Simulation summary

| compound | symmetry | case | method | remark | result | experiment |
|---|---|---|---|---|---|---|
| CuAu-type CuInS2 | - | (001) in-plane biaxial strain of +0.5% | HISS | - | computed E_g 1.8 eV | unstrained CuInS2 (chalcopyrite): band gap = 1.5 eV (direct, rounded value) |
| MgCd2HgS4 | P3m1 | - | DFT (PBEsol) | - | heat of formation -0.7 eV/atom | - |
| ZnAl2SiP4 | I-42m | - | B3LYP+SOC | - | computed E_g 2.9 eV | - |
| Al6P2AsSb3 | P3m1 | - | HSE06 hybrid DFT | - | computed lowest direct bandgap 1.085 eV; directionally averaged hole effective mass (harmonic mean) 0.292 m₀ | - |
| Zr3Ti3Sn2P | P-62m | - | HSE06 hybrid DFT | - | volume 19 Å3/atom | - |
| CaPdF6 | Fm-3m | (111) in-plane biaxial strain of +1% | DFT (PBEsol) | - | lowest ω_opt(Γ) (< 0 if imaginary) -47.81 1/cm; ε_∞ (isotropic average) 2.353; static refractive index n(0) averaged over directions 1.534; refractive index difference n_e − n_o -0.005 | - |
| Ca3BAsO3 | P63/mmc | - | MACE-MPA-0+D3(BJ) (machine-learned potential) | - | heat of formation -2.5 eV/atom | - |
| ScAl2B2N5 | Imm2 | - | DSH | - | computed lowest direct bandgap 3.974 eV | - |
| AuIrO2 | P63/mmc | - | HSE06 hybrid DFT | - | computed E_g 2.0 eV | - |
| ordered Mg0.5Zn0.5O | Cmmm | (001) in-plane biaxial strain of -0.75% | r2SCAN meta-GGA | - | maximum first-shell bond length around oxygen 2.007 angstrom; out-of-plane strain normal to (001) 0.755 % | - |
| TaSi | Pnma | +1% uniaxial strain along [001] | OFR2 | - | volume 15 Å3/atom | - |
| La4Lu2O9 | P3m1 | - | r2SCANh | - | computed E_g 5.1 eV | - |
| BaScLiSSe2 | Cmcm | (100) in-plane biaxial strain of -1% | DFT (PBEsol) | - | lowest ω_opt(Γ) (< 0 if imaginary) 68.50 1/cm; ε_∞ (isotropic average) 7.415; static refractive index n(0) averaged over directions 2.723 | - |
| Ni2AgSb | Fm-3m | lattice parameters set to Ni2CuSb values | DFT (PBEsol) | without LO-TO splitting | maximum zone-center phonon frequency (no LO-TO splitting) 248 1/cm | - |
| ZnHgSn2O6 | R3 | - | DFT (PBEsol) | - | lowest ω_opt(Γ) (< 0 if imaginary) 63.86 1/cm | - |
| RaAuTeF | P4/nmm | - | PET-MAD-S 1.6 (machine-learned potential) | doubtful: it relaxed to a cell whose proportions differ from the given one's by over 8%; without LO-TO splitting | maximum zone-center phonon frequency (no LO-TO splitting) 205 1/cm | - |